Simulation summary

Formula & Symmetry & Method & Difference between the direct and fundamental band gaps (HSE06+SOC) [eV] & Eg(HSE06) − Eg(HSE06+SOC) [eV] \\
\hline
ordered SnSe0.5S0.5 & Pmn21, No. 31 & HSE06 with spin-orbit coupling & 0.25 & 0.03 \\
LiBiS2 & I41/amd, No. 141 & HSE06 with spin-orbit coupling & 0.00 & 0.98 \\
HfZrSe2S4 & Pm & HSE06 with spin-orbit coupling & 0.32 & 0.06 \\
PbLa2S4 & Pnma, No. 62 & HSE06 with spin-orbit coupling & 0.06 & 0.27 \\
Cs2PdI6 & I4/mmm, No. 139 & HSE06 with spin-orbit coupling & 0.39 & 0.19 \\
Li2AuAlAs2 & Ibam, No. 72 & HSE06 with spin-orbit coupling & 0.00 & 0.02 \\
LiScCdP2 & P3m1, No. 156 & HSE06 with spin-orbit coupling & 0.77 & 0.02 \\